Calculated properties

Task: estimate the r2SCAN result for Ag on the Pt site in Cs3H5Pt [P4/mbm] (1 out of 4).
Answer: lattice constant a 8.134 Å, lattice constant c 6.360 Å, mean distance from the doped site to its 4 nearest neighbours 1.773 Å and change in volume per atom 1.464 %